Calculated properties

At the r2SCAN+rVV10 level, a surface Si atom (bonded to 3 Si, and to Mo of the adsorbate; 0.1 Å below the adsorbate-free surface's top heavy atom) beside the adsorbed product of the step Si-H* + MoO2Cl2 → Si-MoO2Cl* + HCl on Si(100)-(2×1) with two H atoms per dimer, one at each end (areal coverage of 0.85 per square nanometer) (remark: the product may have lower forms) shows a smallest bond length d(Si–Si) of 2.36 Å, a longest Si–Si bond of 2.41 Å and a surface–adsorbate Si–Mo bond length of 2.55 Å.